Simulation summary

* amorphous InGaZnO4 (cooled at 270 K/ps), Ga atom (bonded to 5 O; 3.64 Å from the defect) at an O vacancy (charge +2; the missing O was bonded to 2 In and 2 Zn; nearest metals Zn at 1.6 Å, Zn at 1.9 Å, In at 2.5 Å, In at 2.6 Å and Ga at 3.0 Å): r²SCAN (remark: such values missed their lab check; a learned potential made the glass; includes a lasting rearrangement of the glass) ⁷¹Ga quadrupole coupling constant (C_Q) -14.8 MHz, EFG asymmetry parameter η 0.89
* amorphous SiO2 with 4.1 OH per nm², reaction O-[C3H9Si]* + Hf(NEtMe)4 → O-Hf(NEtMe)3* + [C3H9Si]NEtMe (Hf(NEtMe)4 = tetrakis(ethylmethylamido)hafnium) at a full inhibitor layer of (dimethylamino)trimethylsilane (bound by SiMe3(NMe2) + H* → SiC3H9* + C2H7N; 2.8 per nm²), less one molecule per cell,, 1.45 nm² cell, gas at 10 Pa: transition-state theory on r2SCAN+rVV10 (remark: not checked against measurements; one patch of a glass that a learned potential made; other bonds change too; the slab has a lower form; with estimated vibrations) log10 of the net rate per site in s⁻¹ at 150 °C, ignoring competing reactions -25.9, log10 of the net rate per site in s⁻¹ at 250 °C, ignoring competing reactions -22.5, log10 of the net rate per site in s⁻¹ at 350 °C, ignoring competing reactions -20.2